Calculated properties

formula  system  method  remark  EB(Hf 4f7/2) (adsorbate-free surface E_vac = 0, calibrated to one experimental line) [eV]
fluorinated m-HfO2(-111) at a coverage of 18.3 F atoms nm⁻²  surface Hf atom (bonded to 5 F and O, and to N of the adsorbate; 0.1 Å below the adsorbate-free surface's top heavy atom) beside intact adsorbed SiMe3(NMe2), surface coverage 0.76 nm⁻²  HSE06 ΔSCF on r²SCAN+rVV10 geometries  its lab check passed, but had no case like this; the surface is metastable, as it has a lower form; its calibration, in a metal, may not carry over; a bond of the surface opens; less sure for a transition metal in a compound  25.10